Simulation summary

* wurtzite-stannite CdCu₂GeS₄: r2SCANh net magnetic moment μ 0.00 μ_B/atom